Calculated properties

r2SCAN+rVV10 run on ordered Hf₁.₅Ti₀.₅AlC in P3̄m1, No. 164, P3̄m1-ordered, unlike-pair fraction 17% finished: mean density of states in a window of roughly ±0.4 eV centred on E_F = 0.309 states/eV per atom
DFT (PBEsol) run on Ti₂NbVO₈ in Immm, No. 71, -0.8% equibiaxial strain in (010) finished: mean density of states in a window of roughly ±0.4 eV centred on E_F = 0.361 states/eV per atom, spin polarisation in the vicinity of the Fermi level = 71.04 %, largest atomic spin magnetic moment = 1.171 μB, strain energy per atom = 2.631 meV/atom, average in-plane stress (tensile positive) = -4.917 GPa
r2SCAN meta-GGA run on W₂TiRuO₈ in Pm, No. 6, +0.5% equibiaxial strain in (001) finished: mean density of states in a window of roughly ±0.4 eV centred on E_F = 0.373 states/eV per atom
DFT (PBEsol) run on MnFe2PdB2 in Cmm2, +3% biaxial strain in the (100) plane, other dimensions held finished: mean density of states in a window of roughly ±0.4 eV centred on E_F = 0.783 states/eV per atom, spin polarisation in the vicinity of the Fermi level = -6.60 %, largest atomic spin magnetic moment = 2.261 μB, average in-plane stress (tensile positive) = 15.49 GPa